DFT results

At the DFT (r2SCAN) level, Li$_{2}$MgHfSe$_{4}$ [#10] shows a field gradient Vzz (Mg) of 0.58 ×10²¹ V/m², a field gradient's asymmetry (Mg) of 0.07, a quadrupole coupling size (Mg) of 2.77 MHz, a highest NQR line (Mg) of 0.832 MHz, a field gradient Vzz (Hf) of -11.5 ×10²¹ V/m² and a field gradient's asymmetry (Hf) of 0.15. According to DFT (r2SCAN), AgScSnSeS2 [Cmcm] has a field gradient Vzz (Sn) of 14.9 ×10²¹ V/m², a field gradient's asymmetry (Sn) of 0.93, a field gradient Vzz (Se) of -16.2 ×10²¹ V/m², a field gradient's asymmetry (Se) of 0.21, a field gradient Vzz (S) of 8.23 ×10²¹ V/m² and a field gradient's asymmetry (S) of 0.16.